Computed values

At the DFT (r2SCAN) level, Li2Mo4O13 [P-1] shows a minimum molybdenum–oxygen bond distance d_min of 1.68 Å and a minimum lithium–oxygen bond distance d_min of 1.92 Å. At the r²SCAN+rVV10 level, C16H14N2O5 [P-1] shows a minimum hydrogen–oxygen bond distance d_min of 0.98 Å, a minimum carbon–hydrogen bond distance d_min of 1.08 Å, a minimum oxygen–nitrogen bond distance d_min of 1.23 Å, a minimum carbon–oxygen bond distance d_min of 1.34 Å and a minimum C–C interatomic distance of 1.36 Å. According to r²SCAN+rVV10, K2AtCl [R-3m] has a minimum potassium–chlorine bond distance d_min of 3.19 Å and a minimum potassium–astatine bond distance d_min of 3.53 Å. At the DFT (r2SCAN) level, TlC3H2Se [P-1] shows a minimum carbon–hydrogen bond distance d_min of 1.08 Å, a minimum C–C interatomic distance of 1.39 Å, a minimum carbon–selenium bond distance d_min of 1.92 Å and a minimum thallium–selenium bond distance d_min of 3.14 Å. According to r²SCAN+U, URbF5 [P21/c] has a minimum uranium–fluorine bond distance d_min of 2.15 Å and a minimum rubidium–fluorine bond distance d_min of 2.80 Å. According to DFT (r2SCAN), SrNiCuGa [R3m] has a minimum nickel–gallium bond distance d_min of 2.43 Å, a minimum copper–gallium bond distance d_min of 2.46 Å and a minimum strontium–nickel bond distance d_min of 2.95 Å. According to DFT (r2SCAN), ScAuBaSe2S [Cmcm] has a minimum gold–sulfur bond distance d_min of 2.52 Å, a minimum gold–selenium bond distance d_min of 2.55 Å, a minimum scandium–sulfur bond distance d_min of 2.75 Å and a minimum barium–sulfur bond distance d_min of 3.16 Å. At the r²SCAN+rVV10 level, Na2CsTeCl [Cmcm] shows a minimum sodium–chlorine bond distance d_min of 2.66 Å, a minimum sodium–tellurium bond distance d_min of 3.13 Å and a minimum cesium–chlorine bond distance d_min of 3.45 Å. According to DFT (r2SCAN), ZnAg2Sr8 [Cm] has a minimum strontium–silver bond distance d_min of 3.23 Å and a minimum strontium–zinc bond distance d_min of 3.32 Å. At the DFT (r2SCAN) level, NbInB2O6 [Pmn21] shows a minimum boron–oxygen bond distance d_min of 1.35 Å, a minimum niobium–oxygen bond distance d_min of 1.79 Å and a minimum indium–oxygen bond distance d_min of 2.65 Å. At the r²SCAN+rVV10 level, Th(C2O4)2·2H2O [C2/c] shows a minimum hydrogen–oxygen bond distance d_min of 0.97 Å, a minimum carbon–oxygen bond distance d_min of 1.24 Å and a minimum thorium–oxygen bond distance d_min of 2.45 Å. At the r²SCAN+rVV10 level, La3SbTe2 [P-3m1] shows a minimum lanthanum–antimony bond distance d_min of 3.21 Å and a minimum lanthanum–tellurium bond distance d_min of 3.24 Å. At the r²SCAN+U level, cerium(III) arsenate [I41/amd] shows a minimum arsenic–oxygen bond distance d_min of 1.69 Å and a minimum cerium–oxygen bond distance d_min of 2.43 Å. At the r²SCAN+rVV10 level, InKBrCl [P4mm] shows a minimum indium–chlorine bond distance d_min of 2.84 Å and a minimum potassium–bromine bond distance d_min of 3.19 Å. At the DFT (r2SCAN) level, AgNi3La2Ge4 [P-4m2] shows a minimum nickel–germanium bond distance d_min of 2.40 Å, a minimum silver–germanium bond distance d_min of 2.56 Å and a minimum lanthanum–germanium bond distance d_min of 3.21 Å. At the DFT (r2SCAN) level, CoCaGe2 [Cmcm] shows a minimum cobalt–germanium bond distance d_min of 2.42 Å and a minimum calcium–cobalt bond distance d_min of 2.94 Å. At the DFT (r2SCAN) level, YTlNa2F8 [Pmmm] shows a minimum yttrium–fluorine bond distance d_min of 2.27 Å, a minimum thallium–fluorine bond distance d_min of 2.28 Å and a minimum sodium–fluorine bond distance d_min of 2.37 Å. At the DFT (r2SCAN) level, InCo2La6 [Immm] shows a minimum lanthanum–cobalt bond distance d_min of 2.47 Å, a minimum cobalt–indium bond distance d_min of 2.90 Å and a minimum lanthanum–indium bond distance d_min of 3.20 Å. According to DFT (r2SCAN), In2Pd3Ti [Cmmm] has a minimum titanium–palladium bond distance d_min of 2.64 Å and a minimum palladium–indium bond distance d_min of 2.78 Å. At the DFT (r2SCAN) level, Au3InGa2 [P21/m] shows a minimum gold–gallium bond distance d_min of 2.61 Å and a minimum gold–indium bond distance d_min of 2.83 Å. According to DFT (r2SCAN), Al3VTi4 [Pmma] has a minimum titanium–aluminum bond distance d_min of 2.80 Å, a minimum Ti–Ti interatomic distance of 2.81 Å, a minimum titanium–vanadium bond distance d_min of 2.82 Å and a minimum Al–Al interatomic distance of 2.83 Å. At the DFT (r2SCAN) level, BaGa4Ge3 [P4/mmm] shows a minimum Ga–Ga interatomic distance of 2.55 Å, a minimum Ge–Ge interatomic distance of 2.58 Å, a minimum gallium–germanium bond distance d_min of 2.68 Å and a minimum barium–gallium bond distance d_min of 3.41 Å. According to DFT (r2SCAN), LaCsP4O12 [P21] has a minimum phosphorus–oxygen bond distance d_min of 1.48 Å, a minimum lanthanum–oxygen bond distance d_min of 2.43 Å and a minimum cesium–oxygen bond distance d_min of 3.05 Å. At the DFT (r2SCAN) level, Ga2PtY8 [C2/m] shows a minimum yttrium–platinum bond distance d_min of 2.94 Å and a minimum yttrium–gallium bond distance d_min of 2.98 Å.